Computed values

Ca3In2P4 in Pnnm was studied in G0W0 with spin-orbit coupling, where its computed band gap equals 1.68 eV.
Within r2SCAN meta-GGA, CsBa2Nb3O10 in P4/mmm is found to have an electrons' least distance to the next band, among the states near their edge of 0.52 eV and a holes' least distance to the next band, among the states near their edge of 0.00 eV.
Within r2SCAN meta-GGA, the strontium mercury silicide SrHgSi in Imma is found to have a lowest plasma frequency of any direction of 3.20 eV, a highest plasma frequency of any direction of 4.44 eV, a root-mean-square Fermi velocity of 6.51 10⁵ m/s, a resistivity times mean free path of 21.7 10⁻¹⁶ Ω m², a resistivity times mean free path, along the best axis of 18.0 10⁻¹⁶ Ω m² and a resistivity times mean free path, along the worst axis of 31.6 10⁻¹⁶ Ω m².
Within PBEsol, with HSE06's band energies, the lead iodide PbI2 in P63/mmc (carriers: holes) is found to have a hole mobility from full matrix elements, along the best axis of 10 cm²/(V s), a hole mobility in the basal plane of 8 cm²/(V s), a hole mobility along c, where the crystal is tetragonal, trigonal or hexagonal of 10 cm²/(V s), a weighted hole mobility, the mobility times the density-of-states mass to the power 3/2 of 10 cm²/(V s), a momentum relaxation time of holes of 6 fs and a size of the Seebeck coefficient with 10¹⁸ holes per cm³, by that model of 510 μV/K.